First-principles data

Formula; System; Theory; Remark; Result
hydroxylated m-ZrO2(-111) slab carrying 4.5 bridging OH per nm²; "reaction O-[C3H9Si]* + Hf(NMe2)4 → O-Hf(NMe2)3* + [C3H9Si]NMe2 (Hf(NMe2)4 = tetrakis(dimethylamido)hafnium) at a full inhibitor layer of (dimethylamino)trimethylsilane (bound by SiMe3(NMe2) + H* → SiC3H9* + C2H7N; 3.0 per nm²), less one molecule per cell,, 1.33 nm² cell, gas at 10 Pa"; transition-state theory on ωB97M-V//r2SCAN+rVV10; "not checked against measurements; from a constrained structure, not a true saddle; the separated products may be too high; with estimated vibrations"; "log10 of the site-normalised net rate (s⁻¹) at 150 °C, parallel reactions not considered -16.6; log10 of the site-normalised net rate (s⁻¹) at 250 °C, parallel reactions not considered -14.6; log10 of the site-normalised net rate (s⁻¹) at 350 °C, parallel reactions not considered -13.2"
the reaction SiH2F2* → SiHF2* + H* on Co/Si-terminated CoSi(100); -; optB88-vdW//rev-vdW-DF2; not checked against measurements; energy of reaction with all species adsorbed separately -0.07 eV
perovskite modification of CaHfO3; (111) film at -2% biaxial strain, space group P21/c; DFT (PBEsol); not checked against measurements; "lowest optical phonon frequency ω(Γ) for the 20-atom cell with no LO-TO correction 83 cm-1; highest zone-centre optical phonon frequency in the 20-atom cell without LO-TO splitting 805 cm-1"
gaseous WOCl; name: chlorooxotungsten; B2GP-PLYP-D3(BJ)//ωB97X-D3(BJ); not checked against measurements; "vertical IP 9.01 eV; adiabatic IE 8.39 eV; electron affinity (vertical) 1.76 eV"